Calculated properties

Crystal	Symmetry	System	Method	Remark	Result
Cr$_{2}$Tl	I4/mmm, no. 139	+1.5% uniaxial strain parallel to [001]	DFT-PBE	without LO-TO splitting	highest optical phonon frequency at Γ 329 cm-1
MoNa2O6Ti	R3	-	GW (G0W0@PBE)	-	computed VBM–CBM gap 3.28 eV
MoZr$_{2}$Se$_{6}$	C2/m, no. 12	-	rVV10	not the ground state	average nearest-neighbor distance at the 6-coordinate Zr site 2.708 Å
Mn$_{2}$GeMoO$_{7}$	Cm, no. 8	biaxially strained by -3% in the (001) plane	DFT-PBEsol	-	average volume per atom 12.5 Å^3/atom
CoNi3Si4	R3	-1% uniaxial strain along [0001]	DFT-r2SCAN	-	average volume per atom 10.9 Å^3/atom
TiIrO$_{3}$	R3c, no. 161	-	DFT (LDA)	-	DOS within ~0.2 eV of E$_{F}$ 0.901 states/eV per atom
germanium selenide	-	sheet, biaxial strain ε$_{∥}$ = -1%	DFT-PBE	-	strain energy 1.663 meV atom⁻¹; avg. in-plane σ$_{2D}$ (tension > 0) -0.578 N/m
Mg$_{2}$LaNi$_{9}$	R$\bar{3}$m, no. 166	biaxially strained by +0.5% in the (0001) plane	optB88-vdW	-	DOS within ~0.4 eV of E$_{F}$ 1.001 states/eV per atom; largest atomic spin magnetic moment 0.223 μ_B
CdRh$_{2}$O$_{4}$	Fd$\bar{3}$m, no. 227	-	DFT-PBEsol	-	formation energy from the elements -0.88 eV per atom
AuCu$_{2}$Sn	Amm2, no. 38	-	PW91	-	formation energy from the elements 0.04 eV per atom
ordered W$_{0.5}$Mo$_{0.5}$	Ama2, no. 40	+1.2% uniaxial strain parallel to [010]	DFT-r2SCAN	-	computed VBM–CBM gap 0.00 eV
Nb$_{3}$Co$_{3}$GeSi$_{2}$	P$\bar{6}$, no. 174	-	rVV10	-	DOS within ~0.2 eV of E$_{F}$ 0.821 states/eV per atom; spin polarisation near the Fermi level -4.89 %; largest atomic spin magnetic moment 0.412 μ_B